* otherwise bare Si(001) 2×1 surface whose outermost layer is Ge, reaction CH2* → CH* + H* (decomposition of an adsorbed fragment; the group's H moves to a surface Ge atom that is three or more bonds from its site) bridging neighbouring atoms of two dimers in one row (Ge and Ge), 2.36 nm² cell: transition-state theory on HSE06-D3(BJ)//r2SCAN+rVV10 (remark: r2SCAN+rVV10 missed its lab check on barriers; a state with two lone dangling bonds may have a lower, spin-polarized form; the surface rearranged as it relaxed) base-10 logarithm of the rate constant in s⁻¹ for crossing the activation barrier at 400 °C -5.8, base-10 logarithm of the rate constant in s⁻¹ for crossing the activation barrier at 600 °C -1.3, base-10 logarithm of the rate constant in s⁻¹ for crossing the activation barrier at 800 °C 1.4, base-10 logarithm of the rate constant in s⁻¹ for crossing the activation barrier at 1000 °C 3.4
* α-cristobalite SiO2(101) with a single-silanol density of 4.9 nm⁻², reaction O-WF5* + HCOOH → O-WF4(O2CH)* + HF (co-reactant's ligand exchange; following O-H* + WF6 → O-WF5* + HF; the grafted W is bonded to one O of the surface), 1.63 nm² cell: transition-state theory on rev-vdW-DF2//r2SCAN+rVV10 (remark: r2SCAN+rVV10 missed its lab check on barriers; a higher saddle may lie on the way; the products lie above the transition state) log10(k/s⁻¹) from the adsorbed state at 300 °C 2.6, log10(k/s⁻¹) from the adsorbed state at 400 °C 4.0
* clean (110)-oriented GaAs surface, reaction GaCl3(g) → GaCl2* + Cl* (dissociative adsorption; GaCl2 goes to the As atom and Cl to the Ga atom) at two bonded surface atoms (bare Ga and bare As), 1.35 nm² cell: transition-state theory on rev-vdW-DF2//r2SCAN+rVV10 (remark: r2SCAN+rVV10 missed its lab check on barriers) log10(k/s⁻¹) from the adsorbed state at 400 °C 7.4, log10(k/s⁻¹) from the adsorbed state at 550 °C 8.4, log10(k/s⁻¹) from the adsorbed state at 700 °C 9.1
* otherwise clean (10-10)-oriented GaN surface, reaction CH3* + H* → CH4(g) (recombinative desorption) at two bonded surface atoms (In-CH3 and N-H), 1.32 nm² cell: transition-state theory on ωB97M-V//r2SCAN+rVV10 (remark: r2SCAN+rVV10 missed its lab check on barriers) log₁₀ of the first-order rate constant for barrier crossing at 700 °C, in s⁻¹ -1.4, log₁₀ of the first-order rate constant for barrier crossing at 900 °C, in s⁻¹ 1.0, log₁₀ of the first-order rate constant for barrier crossing at 1100 °C, in s⁻¹ 2.8
* Si(100)-(2×1):H with one H per dimer atom, etch step (*Si)2(*SiH)CF + HF(g) → (*Si)2CHF + *SiHF (HF breaking the C-Si dimer bond; C in place of the reacting Si atom), 1.18 nm² cell: transition-state theory on HSE06-D3(BJ)//r2SCAN+rVV10 with a ωB97M-V cluster correction (remark: r2SCAN+rVV10 missed its lab check on barriers) log10(k/s⁻¹) for barrier crossing from the adsorbed state at 25 °C -19.5, log10(k/s⁻¹) for barrier crossing from the adsorbed state at 250 °C -5.6, log10(k/s⁻¹) for barrier crossing from the adsorbed state at 600 °C 1.8
* Ge(100)-(2×1), with one H on each dimer atom, etch step (*Ge)2(*GeH)Ge(OH) + H2O(g) + H2O(g) → (*Ge)2Ge(OH)2 + *GeH2 + H2O(g) (H2O breaking the Ge-Ge dimer bond, with a second H2O as the proton's relay), 1.28 nm² cell: transition-state theory on HSE06-D3(BJ)//r2SCAN+rVV10 with a ωB97M-V cluster correction (remark: r2SCAN+rVV10 missed its lab check on barriers) log10(k/s⁻¹) for barrier crossing from the adsorbed state at 25 °C -8.1, log10(k/s⁻¹) for barrier crossing from the adsorbed state at 250 °C 0.3, log10(k/s⁻¹) for barrier crossing from the adsorbed state at 600 °C 4.7
* (0001) surface of β-Si3N4 with 6.0 NH2 nm⁻² and 6.0 NH nm⁻², etch step (*N)2(*NH)SiF + HF(g) + HF(g) → (*N)2SiF2···*NH2 + HF(g) (HF adding across the Si-N back bond (to *NH), with a second HF as the proton's relay), 1.50 nm² cell: transition-state theory on ωB97M-V//r2SCAN+rVV10 (remark: r2SCAN+rVV10 missed its lab check on barriers; a higher saddle may lie on the way; the products lie above the transition state) log10(k/s⁻¹) from the adsorbed state at 25 °C -6.1, log10(k/s⁻¹) from the adsorbed state at 250 °C 1.7, log10(k/s⁻¹) from the adsorbed state at 600 °C 5.8
* (111) surface of BaF2, ligand transfer F* + BCl3 → Cl* + BFCl2, which hands Cl to a top Ba atom (originally bonded to 7 F), 1.48 nm² cell: transition-state theory on r2SCAN+rVV10 (remark: this method missed its lab check on barriers; a lower path may exist; the products lie above the transition state; the saddle may be that of another motion) log10(k/s⁻¹) from the adsorbed state at 150 °C 7.3, log10(k/s⁻¹) from the adsorbed state at 250 °C 8.4, log10(k/s⁻¹) from the adsorbed state at 350 °C 9.2
* +1.5% biaxially strained clean GaN(10-10), reaction NH3(g) → NH2* + H* (dissociative adsorption; NH2 goes to the Ga atom and H to the N atom) at two bonded surface atoms (bare Ga and bare N), 1.35 nm² cell: transition-state theory on HSE06-D3(BJ)//r2SCAN+rVV10 (remark: r2SCAN+rVV10 missed its lab check on barriers) log10(k/s⁻¹) from the adsorbed state at 700 °C 9.7, log10(k/s⁻¹) from the adsorbed state at 900 °C 10.3, log10(k/s⁻¹) from the adsorbed state at 1100 °C 10.7
* clean bixbyite In2O3(111), ligand transfer O* + SiF4 → O-SiF3* + F*, which hands F to a top In atom (originally bonded to 5 O), 1.78 nm² cell: transition-state theory on HSE06-D3(BJ)//r2SCAN+rVV10 (remark: not checked against measurements; a higher saddle may lie on the way; the ligand ends on another atom; the saddle covers only a later part of the step) log10(k/s⁻¹) from the adsorbed state at 150 °C 6.6, log10(k/s⁻¹) from the adsorbed state at 250 °C 7.9, log10(k/s⁻¹) from the adsorbed state at 350 °C 8.8
* monoclinic HfO2(001) with a bridging hydroxyl coverage of 7.6 OH/nm², reaction O-H* + Ta(NMe2)5 → O-Ta(NMe2)4* + HNMe2 (first ligand exchange), 1.06 nm² cell: transition-state theory on r2SCAN+rVV10 (remark: this method missed its lab check on barriers; crowded by its periodic images) log10(k/s⁻¹) from the adsorbed state at 100 °C 11.7, log10(k/s⁻¹) from the adsorbed state at 200 °C 11.8, log10(k/s⁻¹) from the adsorbed state at 300 °C 11.8, log10(k/s⁻¹) from the adsorbed state at 400 °C 11.9
* adsorbate-free W(110), reaction OH* → O* + H* (ligand's decomposition on a metal; following H2O → OH* + H), 1.13 nm² cell: transition-state theory on rev-vdW-DF2//r2SCAN+rVV10 (remark: not checked against measurements) log₁₀ of the first-order rate constant for barrier crossing at 100 °C, in s⁻¹ 7.8, log₁₀ of the first-order rate constant for barrier crossing at 200 °C, in s⁻¹ 9.0, log₁₀ of the first-order rate constant for barrier crossing at 300 °C, in s⁻¹ 9.7, log₁₀ of the first-order rate constant for barrier crossing at 400 °C, in s⁻¹ 10.3